r²SCAN gives the P_i defect in MoSi2 (No. 139) (ground-state configuration, P adjacent to 4 Si and 4 Mo) a closest P-Si contact of 2.18 Å, a closest P-Mo contact of 2.51 Å and a d(P–nearest ideal Si site) of 1.73 Å.